Calculated properties

| compound | method | result |
|---|---|---|
| Rh–ZnS–Ge(110) junction with 1 atomic planes of ZnS | r2SCAN | electron barrier 0.847 eV |
| CoSi2–Si junction (type B, boron fraction 1/3 in atomic layer 1, doping density N = 2 × 10²⁰ cm⁻³) | PBE | electron barrier 0.576 eV; work of separation 2.65 J/m²; Fermi level's depth in the slab's own bands 0.0018 eV; log10 of the p-type contact resistivity -9.02 Ω cm² |
| titanium on a film of 1 AlP atomic layers on (110)-oriented GaP | PBE | electron barrier 1.53 eV; work of separation 3.27 J/m²; pinning slope S 0.11 |
| Ag–AlP–Si(110) junction with 2 atomic planes of AlP | LDA | electron barrier 0.950 eV; work of separation 2.12 J/m²; pinning slope S 0.064 |